Simulation summary

Formula, Symmetry, Theory, Calculated band gap [eV]
AlB₄N₄P, Cm, HSE06@PBE, 1.36